Calculated properties

AlGaAsSb in Cm, No. 8 by PET-OMat-S (machine-learned potential) → bulk modulus B 54 GPa
GaAlTeO6 in P-421m, (100) surface, 6.9 Å film by HSE06@PBE → E_vac − E_CBM 6.34 eV